Relaxed structures from a DFT study of an adlayer of OH on Al/Ru-terminated RuAl(110)

They can include metastable forms and reference structures, such as a clean host or a free molecule. Learned potentials proposed many of the starting structures, and made any amorphous part.

A slab (Al32H18O18Ru32), relaxed in rev-vdW-DF2 with the first 32 atoms held:
100
Lattice="10.3674 0 0 -3.4558 9.7744 0 0 0 22.5" pbc="T T F"
Ru 0.864 1.222 6
Al 3.456 1.222 6
Ru 6.048 1.222 6
Al 8.639 1.222 6
Al 0 3.665 6
Ru 2.592 3.665 6
Al 5.184 3.665 6
Ru 7.776 3.665 6
Ru -0.864 6.109 6
Al 1.728 6.109 6
Ru 4.32 6.109 6
Al 6.912 6.109 6
Al -1.728 8.553 6
Ru 0.864 8.553 6
Al 3.456 8.553 6
Ru 6.048 8.553 6
Al 0 0 8.116
Ru 2.592 0 8.116
Al 5.184 0 8.116
Ru 7.776 0 8.116
Ru -0.864 2.444 8.116
Al 1.728 2.444 8.116
Ru 4.32 2.444 8.116
Al 6.912 2.444 8.116
Al -1.728 4.887 8.116
Ru 0.864 4.887 8.116
Al 3.456 4.887 8.116
Ru 6.048 4.887 8.116
Ru -2.592 7.331 8.116
Al 0 7.331 8.116
Ru 2.592 7.331 8.116
Al 5.184 7.331 8.116
Al -0.023 3.591 10.008
Al 6.987 6.125 10.038
Al 3.478 8.565 10.03
Al 3.371 1.187 10.129
Al 8.619 1.22 10.129
Al 5.152 3.68 10.15
Al 1.786 6.15 10.186
Al -1.718 8.536 10.164
Ru 0.803 1.21 10.312
Ru 6.032 1.239 10.284
Ru 6.038 8.515 10.295
Ru 0.958 8.559 10.307
Ru 7.72 3.711 10.364
Ru -0.801 6.064 10.371
Ru 4.361 6.119 10.386
Ru 2.551 3.718 10.564
Ru 0.466 4.576 12.085
Ru 7.539 0.025 12.166
Ru 4.263 2.127 12.195
Ru -0.872 2.543 12.204
Ru 6.128 5.596 12.246
Ru 7.844 7.133 12.284
Al 0.195 7.278 12.348
Ru 3.113 7.616 12.283
Ru -0.792 9.613 12.294
Al 6.753 9.706 12.321
Al 1.72 2.208 12.477
Al 6.716 2.936 12.54
Al 3.636 4.746 12.762
Al 1.566 9.642 13.016
O 5.243 3.875 13.23
O 6.109 1.33 13.259
O 9.035 0.851 13.384
O -2.466 8.864 13.397
O 4.442 6.394 13.45
O 1.487 6.888 13.595
O 7.982 3.15 13.949
H 1.694 5.978 13.964
H 8.238 2.224 14.235
O 2.623 4.573 14.266
O -1.424 5.979 14.268
O 1.586 2.347 14.395
H 2.092 3.277 14.511
H 0.708 2.566 14.829
H 4.807 9.503 14.758
H -1.369 6.746 14.892
H -2.052 8.67 14.857
O 1.786 9.214 14.898
H 5.127 3.275 14.961
Al 8.638 4.429 15.048
H 1.468 8.284 14.98
H 2.966 5.05 15.089
Al 4.649 7.116 15.101
H 2.824 9.137 15.099
O 4.276 8.839 15.25
O -0.42 3.526 15.767
O -1.839 8.268 15.777
H 5.368 2.033 15.852
O 5.267 3.001 15.905
O 6.226 6.828 15.852
H 6.934 7.512 15.947
H 6.762 5.695 16.075
O 3.459 6.233 16.059
H 6.586 3.97 16.237
O 7.296 4.687 16.217
H -1.363 8.946 16.283
H -0.07 3.729 16.645
H 3.641 6.069 16.995

A slab (Al32H18O18Ru32), relaxed in rev-vdW-DF2 with the first 32 atoms held:
100
Lattice="10.3674 0 0 -3.4558 9.7744 0 0 0 22.5" pbc="T T F"
Ru 0.864 1.222 6
Al 3.456 1.222 6
Ru 6.048 1.222 6
Al 8.639 1.222 6
Al 0 3.665 6
Ru 2.592 3.665 6
Al 5.184 3.665 6
Ru 7.776 3.665 6
Ru -0.864 6.109 6
Al 1.728 6.109 6
Ru 4.32 6.109 6
Al 6.912 6.109 6
Al -1.728 8.553 6
Ru 0.864 8.553 6
Al 3.456 8.553 6
Ru 6.048 8.553 6
Al 0 0 8.116
Ru 2.592 0 8.116
Al 5.184 0 8.116
Ru 7.776 0 8.116
Ru -0.864 2.444 8.116
Al 1.728 2.444 8.116
Ru 4.32 2.444 8.116
Al 6.912 2.444 8.116
Al -1.728 4.887 8.116
Ru 0.864 4.887 8.116
Al 3.456 4.887 8.116
Ru 6.048 4.887 8.116
Ru -2.592 7.331 8.116
Al 0 7.331 8.116
Ru 2.592 7.331 8.116
Al 5.184 7.331 8.116
Al 3.451 1.264 10.147
Al 1.768 6.09 10.081
Al -1.746 8.548 10.133
Ru 0.835 1.222 10.247
Al 8.631 1.193 10.152
Al 0.022 3.647 10.178
Al 5.189 3.655 10.22
Ru -0.823 6.096 10.243
Ru 4.323 6.116 10.233
Al 6.944 6.09 10.23
Al 3.486 8.56 10.179
Ru 5.997 1.209 10.297
Ru 2.638 3.709 10.319
Ru 7.813 3.721 10.296
Ru 0.861 8.517 10.364
Ru 6.054 8.482 10.352
Al 1.74 2.392 12.22
Ru 0.783 5.185 12.163
Ru 2.422 7.242 12.224
Ru -0.814 9.744 12.158
Al 10.334 0.041 12.281
Ru 7.695 0.075 12.27
Al 6.808 2.514 12.255
Ru 9.272 2.487 12.293
Ru -2.253 7.3 12.341
Ru 4.181 2.273 12.538
Ru -1.661 5.058 12.509
Al 5.453 7.173 12.508
Al 3.369 4.759 12.572
Al 1.652 9.65 12.573
O 4.966 5.513 13.18
O 4.062 8.033 13.22
O 0.598 3.212 13.357
H 5.769 4.207 13.444
O -2.263 9.121 13.395
O 9.275 0.719 13.641
O 5.947 3.243 13.636
O 6.221 0.662 13.777
Al 0.164 7.098 13.823
O 0.372 8.934 13.833
O 6.599 7.152 13.967
H 4.807 5.653 14.142
O 2.884 4.618 14.343
H 0.486 3.487 14.371
O 1.891 6.986 14.364
H 6.85 7.964 14.441
O 3.684 2.105 14.546
O 8.246 4.51 14.54
H 6.518 0.264 14.633
H 9.028 0.527 14.575
H 7.428 3.974 14.598
H 2.24 6.071 14.568
H 3.053 3.693 14.664
H -0.008 9.392 14.664
H 4.557 2.348 14.918
H 4.189 8.477 14.852
H -1.761 9.767 15.154
O -0.704 6.769 15.443
H 2.799 1.04 15.511
O 4.355 9.153 15.58
O 0.318 4.066 15.709
O 2.433 0.144 15.789
H 1.211 4.431 15.838
Al -1.135 5.06 15.911
H -0.79 7.496 16.088
H 4.218 8.706 16.43
O 8.438 5.122 17.429
H 8.628 4.519 18.155
